Task: estimate the DFT (LDA) result for SnSi5 in P3m1.
Answer: volume 21.8 Å³/atom